Ti$_4$CrWAl$_2$Ga$_2$ in P2/m, monoclinic, 2 + 2 superlattice; PET-OMat-S (machine-learned potential); elastic Debye temperature θ$_D$ 399.6 K
KAlSb in C2/m, monoclinic; PET-OMAD-S (machine-learned potential); elastic Debye temperature θ$_D$ 173.8 K
Zn2Hg4TeSSe4 in Cm, 1 + 1 superlattice; Stillinger-Weber (force field); elastic Debye temperature θ$_D$ 196.3 K
TaPd$_3$ in Pmmn, orthorhombic; MACE-MPA-0 (machine-learned potential); elastic Debye temperature θ$_D$ 317.2 K